DFT results

[HSE06+D3(BJ)] monoclinic MgB2F8 in C2/m, monoclinic (remark: doubtful): E_f = -3.2 eV per atom
[HSE06] monoclinic GeSn2Te2Se in C2, monoclinic (remark: doubtful: it includes the strain energy of another functional's geometry): E_f = -0.2 eV per atom